Computed values

PET-MAD-S 1.6 (machine-learned potential) run on SnGe2C3 (Cc), P1 site ordering finished: volume = 13 Å³ per atom
PBEsol run on CaAu2Cd (Fm-3m) finished: volume = 20 Å³ per atom
MACE-MPA-0 (machine-learned potential) run on Co3NiCu3Zn (P-6m2), 8 GPa finished: volume = 11 Å³ per atom
SevenNet-l3i5 (machine-learned potential) run on RbZnCO3F (P-6m2) finished: volume = 14 Å³ per atom
LDA run on SrCaHf2O6 (P4/mmm), 2 GPa finished: volume = 13 Å³ per atom
LDA run on Si4Ge3 (C2/m) finished: volume = 19 Å³ per atom
PBE run on AlBN2 (R3m), biaxial ε∥ = -0.5%, (0001) plane finished: volume = 8 Å³ per atom
MACE-MPA-0 (machine-learned potential) run on Pt2PdNiSi4 (Pm) finished: volume = 14 Å³ per atom
PBE run on ScZnTlC2 (P-4m2), at 15 GPa finished: volume = 15 Å³ per atom
PBEsol run on CoPd2NiGe4 (Pm) finished: volume = 14 Å³ per atom
MACE-MPA-0 (machine-learned potential) run on CdHgS2 (P-4m2), -2% uniaxial strain along [110] finished: volume = 27 Å³ per atom
PET-MAD-S 1.6 (machine-learned potential) run on Sr2CaHf2O7 (I4mm) finished: volume = 14 Å³ per atom